Computed values

With r2SCAN+rVV10, we obtain for the band of the twist of SiH2 bonded to two Si (mixed with the rock of SiH3 bonded to Si; one mode per cell) at the reacting site after the step Si2H6(g) → Si2H5* + H* (at an adatom and the nearest rest atom (bare Si and bare Si)) on clean Si(111) surface in its 2×2 reconstruction with adatoms (in-plane cell area of 1.5 nm²) (remark: not checked against measurements; the product may have lower forms) an IIR per cell (E ⊥ surface) of 4.0 km/mol.
With TASK, we obtain for a silicon vacancy close to the Si(001)/Si3N4 interface (1.2 Å inside Si, measured from interface 1, 2 N + 2 Si bonded) (remark: one site in one model; one charge is only metastable; the defect moves or rebonds away from this site; includes a wider rearrangement of the stack; its rebonding leaves an atom further out short of a bond; the same calculation in HSE06 missed its lab check) a -1/-2 trap level above the silicon valence band edge of 1.36 eV.
With DFT-r2SCAN, we obtain for Ge solute in TiB2 [P6/mmm] (chemical-potential range limited by precipitation of the pure elements or by vacancies forming spontaneously, without other compounds as competing phases) (remark: not checked against measurements; may not be converged with the cell's size; this route is in doubt) a Ti-rich equilibrium activation enthalpy of interstitial diffusion, with its most stable site as the zero of energy of 10.73 eV and a B-rich equilibrium activation enthalpy of interstitial diffusion, with its most stable site as the zero of energy of 9.33 eV.
Calculations on a tin–copper defect pair (Sn_Hf–Cu_i) in baddeleyite-type HfO2 (charge 0, spin 1/2, about C1 symmetry, nucleus: O with 1 Sn at 2.15 Å and 3 Hf at 2.15 to 2.23 Å, 2.15 Å from the atom with the most spin) with r2SCAN on HSE06 geometries (remark: this charge is never the stable one; in a test radical the isotropic part was over 25% off the all-electron value) yield an isotropic hyperfine interaction with the oxygen-17 nucleus of -43.2 MHz and a uniaxial hyperfine constant b of the oxygen-17 nucleus (A∥ = a + 2b) of -7.55 MHz.
With DD-RSH-CAM, we obtain for Ru on the Ce site in fluorite ceric oxide a dNN(Ru–O) at q = +1 of 1.89 Å, an off-center displacement of Ru (charge state +1) of 0.35 Å, a dNN(Ru–O) at q = -1 of 1.94 Å, an off-center displacement of Ru (charge state -1) of 1.01 Å, a dNN(Ru–O) at q = -2 of 1.94 Å and an off-center displacement of Ru (charge state -2) of 1.01 Å.
Calculations on the band of the Si-O stretch of OH bonded to Al and Si (one mode per cell) at the reacting site after the step O-SiMe3* + AlMe2(OiPr) → O-AlMe(OiPr)* + SiMe4 (earlier: SiMe3(NMe2) binds at O-H and loses NMe2 as HNMe2) on (101) surface of α-cristobalite SiO2 with 4.9 Q³ silanols/nm² (in-plane cell area of 1.6 nm²) with rev-vdW-DF2 (remark: such values missed their lab check in r2SCAN+rVV10; the product may have lower forms; less sure, as it couples to atoms that were held) yield a harmonic wavenumber of 789 cm^-1.
Calculations on the saddle point for the gas-phase RuHF4 + BH3 → RuH2F3 + BH2F ligand-exchange reaction (quartet path, step 2 of 2) with ωB97X-V yield a r_B–F (bond formed during the reaction) of 1.37 Å and a Mayer bond order for the boron–fluorine bond established in the course of the reaction of 0.92.
With ωB97M-V//r2SCAN+rVV10, we obtain for the ligand transfer Cl* + Zn(CH3)2 → CH3* + ZnCl(CH3), which hands CH3 to a top Cu atom (originally bonded to 3 Cl) on CuCl (110) (surface area of 1.60 nm² per cell) (remark: r2SCAN+rVV10 missed its lab check on barriers; a lower path may exist; the whole slab distorted, so it may not be the real surface) an intrinsic activation energy (relative to the adsorbed reactant) of 0.71 eV, a transition-state energy vs. reactants at infinite separation of 0.40 eV and a reverse activation barrier relative to the adsorbed products of 0.54 eV.
Calculations on the Zr vacancy in m-ZrO2 (-4 charge state, 1 × 10²⁰ defects per cm³, excluding phonon scattering by free carriers) with HSE06 (partly with r2SCAN force constants) + T-matrix and Boltzmann transport (remark: the same calculation in r2SCAN missed its lab check on dopants that give free carriers; the defect's scattering is probably a little low; the change in the bonds probably reaches beyond the atoms calculated; the host's anharmonic force constants fit less well than usual; a lower structure may have been missed; this charge state may not be the stable one) yield a ⟨τph-def⁻¹⟩ at 1.5 THz of 17 ns⁻¹ and a ⟨τph-def⁻¹⟩ at 2 THz of 63 ns⁻¹.
With PBE0-D3(BJ)//ωB97X-D3(BJ), we obtain for the metathesis reaction BBr3 + GeH4 → BHBr2 + GeH3Br in the gas phase (remark: not checked against measurements) an enthalpy change from reactants to products at 298 K of -9.9 kJ/mol.
With PBE0-D3(BJ)/SMD//B3LYP-D4, we obtain for the aqueous-phase reaction SiH3-SiH3 + HF2⁻ (Si–Si cleavage, Si cluster model) (with 1 more explicit water and 1 M etchant, adduct-forming associative path) (remark: this method missed its lab check; in ωB97M-V/SMD it lies below a neighboring minimum, so is no barrier from that side; the vibrations don't confirm a saddle; with so few waters the separated reactants lie too high, so the etchant seems too reactive) a Gibbs free energy of the first transition state (Si-F bond formation) relative to the separated reactants at 25 °C of 64.4 kJ/mol.
With LAK on r2SCAN geometries, we obtain for an O atom (bonded to 2 In and 2 Zn; 3.24 Å from the defect) at an O vacancy holding one H (charge -1; as H on metal; the missing O was bonded to 4 Zn; nearest metals Zn at 1.7 Å, Zn at 1.7 Å, Zn at 1.9 Å, Zn at 2.3 Å and Zn at 3.2 Å) in non-crystalline In-Zn oxide of metal composition In:Zn = 1:2 (remark: such values missed their lab check; a learned potential made the glass; it may ionize in a larger cell; metals trap two of the electrons, and in HSE06 such forms are almost never as stable as charge +1) an electric quadrupole coupling constant C_Q of the O-17 nucleus of 2.97 MHz.
Calculations on an N atom (bonded to N and O) of intact adsorbed N2O on GaN(10-10) (clean surface) (θ = 1.01 nm⁻²) with PBEsol ΔSCF on r2SCAN+rVV10 geometries (remark: its lab check passed, but had no case like this; less sure, as electrons probably drifted into a level that the hole pulls down) yield a N 1s binding energy (referenced to the vacuum level of the adsorbate-free surface, calibrated to one measured line) of 405.44 eV and a N 1s core-level shift with respect to the substrate line of 3.36 eV.
With rev-vdW-DF2, we obtain for the band of the rock of CH3 bonded to C (mixed with the C-C stretch of CH3 bonded to C; the 3rd highest in wavenumber of 3 such; 2 modes per cell) at the reacting site before the step O-H* + O-SiH2(NHtBu)* → (O)2SiH2* + tBuNH2 (earlier: SiH2(NHtBu)2 binds at O-H and loses NHtBu as tBuNH2) on amorphous InGaZnO4 surface with 6.9 OH groups per nm² (in-plane cell area of 1.2 nm²) (remark: not checked against measurements; one small patch, and a learned potential made the glass) an IIR per cell (E ⊥ surface) of 1.7 km/mol.
With TASK, we obtain for N_O near the a-Al2O3/a-InGa3Zn2O8 interface (1.8 Å deep in the a-Al2O3 layer measured from interface 1, bonded to 2 Al and 1 Ga) (remark: one site in one model; the same calculation in HSE06 missed its lab check) a U_eff = E(q+1) + E(q−1) − 2E(q) at q = 0 of 0.98 eV.
With RPBE//rev-vdW-DF2, we obtain for the cleavage of AlH(CH3)2* into Al(CH3)2* and H* on the (110) face of Al/Ni-terminated NiAl predosed with 2.4 acac per square nanometre (1.64 nm² cell, acac: acetylacetonate) (remark: an adsorbed state may be short-lived) an Ea from the adsorbed reactant of 0.00 eV.
Calculations on interstitial H near the interface of Al2SiO5 on GaN(0001) (3.3 Å into the amorphous Al2SiO5 from interface 2, the N face, (000-1), of GaN against Al2SiO5, bonded to 1 O at charge +1, bonded to 2 Al at charge -1) with DFT-HSE06 (remark: one site in one model; includes a wider rearrangement of the stack; not converged with the cell's size; this method missed its lab check; includes rebonding) yield a ΔQ (+1/-1) of 18.2 amu^½ Å.
With DFT-r2SCAN, we obtain for cubic SiC (3C, F-43m) with 6.25% of the silicon atoms replaced by zinc (3.0×10²¹ cm⁻³) (ordered array of charge-neutral dopants, undoped r2SCAN cell parameters, dopant point group -43m) (remark: not checked against measurements) an interatomic distance from Zn averaged over its first nearest neighbors (1NN) of 2.038 Å, a Zn off-centering distance of 0.00 Å, a total magnetic moment per dopant of 1.99 Bohr magnetons and an average nearest-neighbor distance of the replaced atom in the undoped crystal of 1.887 Å.
With r2SCAN+rVV10, we obtain for BCl3 adsorbed on AlN(0001), with three F for every four top Al atoms (coverage 1.00 per nm², intact) (remark: not checked against measurements; the slab has an unscreened polarization field; a bond of the surface opens) a ΔE_ads (negative means binding) of -2.12 eV.
With RPBE//rev-vdW-DF2, we obtain for CH3-precovered Rh(211) (7.5 CH3 per nm²) with adsorbed CH4 (in-plane cell area 1.07 nm²) (remark: the same calculation in rev-vdW-DF2 missed its lab check on clean surfaces) a binding energy to the surface (negative if bound) of 0.05 eV and a shift in adsorption energy vs. the clean surface (positive if weaker) of -0.09 eV.
Calculations on the reaction In(CH3)3(g) → In(CH3)2* + CH3* (dissociative adsorption; In(CH3)2 goes to the Sb atom and CH3 to the Al atom) at two bonded surface atoms (bare Al and bare Sb) on clean AlSb(110) (1.61 nm² cell) with r2SCAN+rVV10 (remark: not checked against measurements) yield an energy of the product relative to the separated reactants of -1.98 eV.
Calculations on the CH3 + O → CH2 + OH reaction with all species adsorbed on Ir(100) with r2SCAN+rVV10//rev-vdW-DF2 (remark: the same calculation in rev-vdW-DF2 missed its lab check; a lower minimum lies just before the saddle) yield a barrier height from the separately adsorbed reactants of 0.83 eV.
Calculations on aqueous [WCl5(H2O)]⁻ (octahedral, triplet) with ωB97M-V/SMD//B3LYP-D4 with no outer waters (remark: a species may have a lower form) yield a lowest W–Cl WBI of 0.70, a max. WBI(W–Cl) of 0.71 and a Wiberg bond index (WBI) of the W–water bond of 0.30.
Calculations on an O atom (bonded to 1 Ga and 3 Zn; 3.73 Å from the defect) at interstitial H (charge -1; as a hydroxyl; nearest metals Zn at 2.2 Å, Zn at 2.5 Å, Ga at 2.7 Å, Ga at 2.8 Å and Ga at 3.0 Å) in non-crystalline Ga-Zn oxide of metal composition Ga:Zn = 1:1 with DFT-r2SCAN (remark: such values missed their lab check; a learned potential made the glass; metals trap two of the electrons; the sign means little, as η is near 1) yield an electric quadrupole coupling constant C_Q of the O-17 nucleus of 2.13 MHz and a quadrupolar asymmetry parameter ηQ of 0.92.
With r2SCAN with semicore states, we obtain for an O atom (bonded to 4 In at 2.17 to 2.32 Å) in amorphous In2O3 (defect-free, quenched sample 5) (remark: such values missed their lab check; a learned potential made the glass) an electric quadrupole coupling constant C_Q of the O-17 nucleus of 1.86 MHz.
Calculations on a Zn atom (bonded to 4 O at 1.93 to 2.04 Å) (the higher in coupling of 2 such) in amorphous In-Zn oxide (In:Zn = 1:5) (defect-free, quenched sample 6) with LAK on r2SCAN geometries (remark: such values missed their lab check; a learned potential made the glass) yield a ⁶⁷Zn quadrupole coupling constant (C_Q) of 21.7 MHz.
With r2SCAN + harmonic transition-state theory, we obtain for interstitial phosphorus (P_i) diffusion in TiSi2 [Cmcm] (P on the Si site with that atom kicked out in the ground state, along the fastest diffusion direction, [001], PH3 and H2 at 1 bar each, assuming a dilute solution and no compound formation) (remark: not checked against measurements; the lowest interstitial has a host atom off its site, which may take a high barrier to reach; in the undisturbed crystal it would dissolve less, bind to vacancies more strongly and perhaps move faster; one saddle of the network is mostly a move of host atoms, with an assumed prefactor; a lower path may have been missed; reaching this path from the most stable site may cost more) a log10 P (permeability in atoms/m/s, T = 100 °C) of -48.5, a log10 P (permeability in atoms/m/s, T = 400 °C) of -16.9 and a log10 P (permeability in atoms/m/s, T = 800 °C) of -2.0.
Calculations on chromium in an interstitial position (Cr_i) in rock salt PbSe [Fm-3m] with DD-RSH-CAM (remark: a lower state may be missing; a charge may not be stable; a further charge may be stable; this method missed its lab check) yield a highest stable defect charge state of 2 e.
With PW6B95-D3(BJ)//ωB97X-D3(BJ), we obtain for the gas-phase abstraction reaction of Cl atoms with Al(C2H5)3 to give Al(CH3CH)(C2H5)2 and HCl an enthalpy change from reactants to products at 298 K of -47.3 kJ/mol.
Calculations on rock salt-type Zn0.67Mg0.33O:Ca (16.7% of cations) (zero pressure, one Zn24Mg16Ca8O48 SQS) with HSE06 on r2SCAN+rVV10 geometries (remark: this method missed its lab check) yield a theoretical bandgap (counting any defect levels) of 3.86 eV.
With r2SCAN with semicore states, we obtain for an In atom (bonded to 6 O at 2.10 to 2.52 Å) in amorphous In-Ga-Zn oxide (In:Ga:Zn = 1:3:2) (defect-free, quenched sample 8) (remark: such values missed their lab check, which had only other elements; a learned potential made the glass) a ¹¹⁵In NQCC (C_Q) of -321 MHz.
With r2SCAN+rVV10, we obtain for CH4 adsorbed on Ge(110), with one H on each top Ge atom (coverage 0.74 per nm², intact) a slab deformation energy of 0.00 eV, an adsorbate distortion energy of 0.00 eV, an interaction energy between the deformed adsorbate and the deformed surface of -0.10 eV, a dispersion component of the adsorption energy from the nonlocal correlation functional of -0.07 eV, an adsorption-induced change in zero-point energy of 0.02 eV and a highest harmonic vibrational frequency of the adsorbate of 3145 cm^-1.